First-principles data

According to DFT (r2SCAN), Ge4TiV4Zr3 (#107) has a mean density of states in a window of roughly ±0.4 eV centred on EF of 0.491 states/eV per atom. According to DFT (PBEsol), Cu5PdV2 (#21) (remark: not the ground state) has a mean density of states in a window of roughly ±0.4 eV centred on EF of 0.965 states/eV per atom, a spin polarisation of the electronic states near the Fermi level of 31.74 %, a G_Hill of 57.38 GPa, a Young's modulus (Voigt–Reuss–Hill average) of 154.9 GPa, a maximum zone-centre phonon frequency ω_max of the modelled cell of 272.6 1/cm and a highest spin magnetic moment among all atomic sites of 1.176 Bohr magnetons. At the revTPSS level, In3SbSe2 (Fmmm) shows a mean density of states in a window of roughly ±0.4 eV centred on EF of 0.333 states/eV per atom. According to MS-B86bl, Cr6N2PdPt (#225) has a mean density of states in a window of roughly ±0.4 eV centred on EF of 1.218 states/eV per atom. According to AM05, Cu2Ni2PdSc (#44) has a mean density of states in a window of roughly ±0.4 eV centred on EF of 0.800 states/eV per atom and a formation energy referenced to the F-43m phases of ScPdNi4 and ScPdCu4 of -10.62 meV per atom. According to DFT (LDA), TiS2 (Pa-3) has a mean density of states in a window of roughly ±0.4 eV centred on EF of 0.722 states/eV per atom. At the DFT (PBEsol) level, Ag2InMgZr8 (#139) (fixed MgInZr8Cu2 cell) shows a mean density of states in a window of roughly ±0.4 eV centred on EF of 0.858 states/eV per atom. At the hybrid DFT (HSE06) level, AgTi (#123) shows a mean density of states in a window of roughly ±0.4 eV centred on EF of 0.937 states/eV per atom and a maximum zone-centre phonon frequency ω_max of the modelled cell of 273.2 1/cm. At the DFT (r2SCAN) level, Mo2NiPtTi8 (#139) shows a mean density of states in a window of roughly ±0.4 eV centred on EF of 1.258 states/eV per atom. According to WC, Ca2RuZn3 (#166) has a mean density of states in a window of roughly ±0.4 eV centred on EF of 0.513 states/eV per atom. According to r2SCAN-L, AgSbSn (#46) (remark: doubtful: the k-mesh, or the interpolation on it, may be too coarse) has a mean density of states in a window of roughly ±0.4 eV centred on EF of 0.466 states/eV per atom. According to hybrid DFT (HSE06), LuScCu4O8 (I-4) has a mean density of states in a window of roughly ±0.4 eV centred on EF of 0.134 states/eV per atom, a spin polarisation of the electronic states near the Fermi level of 100 %, a highest spin magnetic moment among all atomic sites of 0.477 Bohr magnetons and a formation energy referenced to the I41/a phases of ScCu2O4 and LuCu2O4 of 2.094 meV per atom. At the DFT (LDA) level, Zr8LiPdAg2 (I4/mmm) (+4.5% shear strain between [100] and [001]) shows a mean density of states in a window of roughly ±0.4 eV centred on EF of 0.794 states/eV per atom. According to r2SCAN-L, InPd3 (#71) has a mean density of states in a window of roughly ±0.4 eV centred on EF of 0.528 states/eV per atom. According to PBEsol+SOC, AuCFeMn (#10) has a mean density of states in a window of roughly ±0.4 eV centred on EF of 0.669 states/eV per atom, a highest spin magnetic moment among all atomic sites of 2.494 Bohr magnetons and a highest atom-resolved orbital moment mL in absolute value of 0.040 Bohr magnetons. According to DFT (PBEsol), Hg3PtSn8 (#221) (fixed Zn3PtSn8 cell) (remark: doubtful) has a mean density of states in a window of roughly ±0.4 eV centred on EF of 0.492 states/eV per atom.